Computed values

zinc-blende InP (space group F-43m), interstitial P, charge +3, atom: P with 4 P at 2.36 to 2.38 Å, part of the defect | HSE06 ΔSCF on r2SCAN geometries (remark: such values missed their lab check, which had only other elements; one k-point can split like atoms by about 0.3 eV; less sure, as charge may have moved towards the hole) | core-level P 2p binding-energy shift (relative to the perfect crystal): 3.29 eV